Computed values

In4AgNi (100) surface (No. 97), 6.8 Å thick film by PBEsol → density of states N(E) averaged over approximately EF ± 0.2 eV 0.486 states/eV per atom
SnZrS2Se2 (No. 8), atomically thin sheet, 2-layer slab by LDA → density of states N(E) averaged over approximately EF ± 0.2 eV 0.181 states/eV per atom